With r²SCAN, we obtain for aluminum nitride (F-43m) (under uniaxial tension along [100], all other stress components relaxed) a deformation energy ΔE at 15% strain in tension of 176.7 meV per atom, a deformation energy ΔE at 17.5% strain in tension of 244.8 meV per atom and a deformation energy ΔE at 20% strain in tension of 323.9 meV per atom.